Calculated properties

| Formula | Case | Theory | Remark | Result |
|---|---|---|---|---|
| bare bixbyite In2O3(111) surface | reaction In* + 3 HCl(g) + DME(g) → In vacancy holding 3 H + InCl3(DME)(g) (DME = 1,2-dimethoxyethane) at a top In atom (originally bonded to 5 O), 1.78 nm² cell | RPBE//r2SCAN+rVV10 | not checked against measurements; the last uptake includes an O atom's return to its site | energy change of the overall reaction per etched atom -1.98 eV |
| (001)Si/SiO2 structure (model no. 2) | O atom (bonded to 2 Si at 1.61 to 1.62 Å with an angle of 133°; 2.2 Å from the defect's centre; 5.2 Å into the amorphous SiO2 from the interface) at an O vacancy (charge 0; 3.9 Å into the amorphous SiO2 from the interface) in a stack | r2SCAN ΔSCF on HSE06 geometries | atoms' shifts narrowly missed their lab check; one small model of the interface | O 1s core-electron binding energy shift (ΔCEBE), zeroed at the interior average of the amorphous SiO2 film without the defect -0.28 eV |
| a free-standing (100) film of 6 cation layers cut from polar orthorhombic (Pca21) Hf0.5Zr0.5O2 | polar axis c, Hf and Zr in alternate planes, at +1.5% biaxial strain, bare | r2SCAN+rVV10 | not checked against measurements; it may have no barrier to the lower form; only metastable; the k-mesh can miss a band edge | IP of the P+ surface 7.26 eV; ionisation potential at the negatively polarised face 7.43 eV; electron affinity E_vac − E_C on the side with positive bound polarization charge 3.42 eV; electron affinity of the negative polar surface 3.59 eV; calculated energy band gap (counting any surface states) 3.83 eV |
| clean (0001) surface of ruthenium | reaction Ru(tmm)(CO)3 → C7H5O3Ru* + H* (by C-H scission; Ru(tmm)(CO)3 = tricarbonyl(trimethylenemethane)ruthenium) at a full inhibitor layer of butylamine (bound by BuNH2 → C4H10N* + ½ H2; 2.5 per nm²), 1.57 nm² cell | optB88-vdW//r2SCAN+rVV10 | not checked against measurements; the inhibitors move aside, over an unknown barrier | energy of the transition state with respect to the separated reactants -0.08 eV; barrier height measured from the adsorbed state 0.73 eV; ΔE_TS, inhibited minus uninhibited surface, each at its best site 2.65 eV; ΔE_rxn (separated reactants → adsorbed products) -0.46 eV |